First-principles data

Formula, Symmetry, System, Functional, Remark, Result
hexagonal Nb4WC2N3, #187, -, rSCAN, -, D(E) averaged from about 0.2 eV below to about 0.2 eV above E_F 0.348 states/eV per atom
hcp gold, -, biaxially strained by -0.8% in the (11-20) plane, LDA, -, D(E) averaged from about 0.2 eV below to about 0.2 eV above E_F 0.321 states/eV per atom; mean Fermi velocity ⟨v_F⟩ 12.06 10⁵ m/s
orthorhombic ZrCoSi2, #31, -, r²SCAN+rVV10, -, D(E) averaged from about 0.2 eV below to about 0.2 eV above E_F 0.419 states/eV per atom
orthorhombic MnCoPtNi, #47, biaxially strained by +1.5% in the (001) plane, r2SCAN, -, D(E) averaged from about 0.2 eV below to about 0.2 eV above E_F 0.527 states/eV per atom; mean Fermi velocity ⟨v_F⟩ 5.127 10⁵ m/s; electron spin polarization in an energy window around E_F -32.11 %; largest atomic spin magnetic moment 3.806 Bohr magnetons
tetragonal La2Ni2In, #127, -, LDA, -, D(E) averaged from about 0.2 eV below to about 0.2 eV above E_F 0.654 states/eV per atom
orthorhombic PbCdSSe, #38, -, rev-vdW-DF2, -, D(E) averaged from about 0.2 eV below to about 0.2 eV above E_F 0.123 states/eV per atom
Ga2Se2Te, -, sheet, LDA, -, D(E) averaged from about 0.2 eV below to about 0.2 eV above E_F 0.286 states/eV per atom
monoclinic W2MoSi6, #12, "ε_biax = +1% in the (010) plane, all other strains zero", r2SCAN, -, "D(E) averaged from about 0.2 eV below to about 0.2 eV above E_F 0.074 states/eV per atom; elastic strain energy 4.908 meV atom⁻¹; average in-plane normal stress (+ tensile, − compressive) 5.726 GPa"
cubic TiMoRuAu, #216, at 2 gigapascals, PBE, -, D(E) averaged from about 0.2 eV below to about 0.2 eV above E_F 1.356 states/eV per atom; mean Fermi velocity ⟨v_F⟩ 1.944 10⁵ m/s
orthorhombic V2GeO, #65, at 16 gigapascals, revTPSS, -, D(E) averaged from about 0.2 eV below to about 0.2 eV above E_F 0.490 states/eV per atom
monoclinic Ta3Zr2NbN3, #8, biaxially strained by +1.5% in the (001) plane, PBEsol, -, "D(E) averaged from about 0.2 eV below to about 0.2 eV above E_F 0.340 states/eV per atom; elastic strain energy 8.460 meV atom⁻¹; average in-plane normal stress (+ tensile, − compressive) 6.477 GPa"
tetragonal TaVS8, #89, keeping the TaNbS8 lattice, MS2, doubtful, D(E) averaged from about 0.2 eV below to about 0.2 eV above E_F 0.220 states/eV per atom; largest atomic spin magnetic moment 1.258 Bohr magnetons
cubic palladium, #225, -, r2SCAN, -, D(E) averaged from about 0.2 eV below to about 0.2 eV above E_F 2.136 states/eV per atom; mean Fermi velocity ⟨v_F⟩ 2.833 10⁵ m/s
orthorhombic SrZrGaSb, #38, -1% uniaxial strain parallel to [100], PBE, -, D(E) averaged from about 0.2 eV below to about 0.2 eV above E_F 0.651 states/eV per atom; mean Fermi velocity ⟨v_F⟩ 3.417 10⁵ m/s; tension-positive uniaxial stress -0.517 GPa
tetragonal EuGaAl3, #119, biaxially strained by -2% in the (001) plane, PBEsol, doubtful, D(E) averaged from about 0.2 eV below to about 0.2 eV above E_F 0.378 states/eV per atom; electron spin polarization in an energy window around E_F 29.55 %
hexagonal close-packed vanadium metal, -, -, PBEsol+SOC, -, D(E) averaged from about 0.2 eV below to about 0.2 eV above E_F 1.682 states/eV per atom
tetragonal SnSiTe, #129, "ε_biax = +2.4% in the (001) plane, all other strains zero", rVV10, -, "D(E) averaged from about 0.2 eV below to about 0.2 eV above E_F 0.503 states/eV per atom; average in-plane normal stress (+ tensile, − compressive) 2.429 GPa"
cubic SiSn, #225, -, TPSS, doubtful, D(E) averaged from about 0.2 eV below to about 0.2 eV above E_F 0.514 states/eV per atom
tetragonal RuCuNi, #107, -, PBEsol, -, D(E) averaged from about 0.2 eV below to about 0.2 eV above E_F 1.222 states/eV per atom; mean Fermi velocity ⟨v_F⟩ 2.850 10⁵ m/s; isotropically averaged Drude plasma energy 5.536 eV; Drude ħω_p (ab-plane component) 5.928 eV; c-axis Drude plasma frequency 4.655 eV; ρ × λ (directional average) 6.005 10⁻¹⁶ Ω m²
ilmenite-type silver bismuthate, -, -, rSCAN, doubtful, D(E) averaged from about 0.2 eV below to about 0.2 eV above E_F 0.197 states/eV per atom
cubic LiCaTl2, #216, -, PBEsol, -, D(E) averaged from about 0.2 eV below to about 0.2 eV above E_F 0.569 states/eV per atom; mean Fermi velocity ⟨v_F⟩ 6.048 10⁵ m/s
cubic LiPd2As, #225, -, r2SCAN, -, D(E) averaged from about 0.2 eV below to about 0.2 eV above E_F 0.488 states/eV per atom; mean Fermi velocity ⟨v_F⟩ 5.940 10⁵ m/s
tetragonal KCu4S3, #123, -, SCAN, -, D(E) averaged from about 0.2 eV below to about 0.2 eV above E_F 0.433 states/eV per atom
FePtB2, Amm2, -, PBEsol, -, D(E) averaged from about 0.2 eV below to about 0.2 eV above E_F 0.431 states/eV per atom; mean Fermi velocity ⟨v_F⟩ 3.301 10⁵ m/s; electron spin polarization in an energy window around E_F -14.65 %; largest atomic spin magnetic moment 1.190 Bohr magnetons
tetragonal NiAgPt2, #123, -, rSCAN, -, D(E) averaged from about 0.2 eV below to about 0.2 eV above E_F 0.750 states/eV per atom; mean Fermi velocity ⟨v_F⟩ 4.323 10⁵ m/s; electron spin polarization in an energy window around E_F -42.38 %; largest atomic spin magnetic moment 0.903 Bohr magnetons
Nb2S3Se, -, "sheet, keeping the Mo2S3Se lattice", r2SCAN, -, D(E) averaged from about 0.2 eV below to about 0.2 eV above E_F 0.792 states/eV per atom
orthorhombic ZrMoSi2, #25, -, PBEsol, -, D(E) averaged from about 0.2 eV below to about 0.2 eV above E_F 0.458 states/eV per atom; mean Fermi velocity ⟨v_F⟩ 5.400 10⁵ m/s
orthorhombic TaNbAsP, #44, biaxially strained by -1.2% in the (010) plane, LAK, -, "D(E) averaged from about 0.2 eV below to about 0.2 eV above E_F 0.127 states/eV per atom; elastic strain energy 4.402 meV atom⁻¹; average in-plane normal stress (+ tensile, − compressive) -3.515 GPa"
Pt3Cd, Pm-3m, -, r2SCAN, -, D(E) averaged from about 0.2 eV below to about 0.2 eV above E_F 0.952 states/eV per atom; Hill shear modulus 57.74 GPa; Young's modulus E in the Hill approximation 158.7 GPa; c11 260.4 GPa; c12 185.8 GPa; c44 77.37 GPa
CdIn2GeO6, P-6m2, -, WC, -, D(E) averaged from about 0.2 eV below to about 0.2 eV above E_F 0.082 states/eV per atom
orthorhombic ZrNiSi2, #26, "ε_biax = +1.5% in the (100) plane, all other strains zero", r2SCAN, -, "D(E) averaged from about 0.2 eV below to about 0.2 eV above E_F 0.542 states/eV per atom; elastic strain energy 7.582 meV atom⁻¹; average in-plane normal stress (+ tensile, − compressive) 5.359 GPa"
monoclinic Ag5CuIn2, #6, -, LDA, -, D(E) averaged from about 0.2 eV below to about 0.2 eV above E_F 0.317 states/eV per atom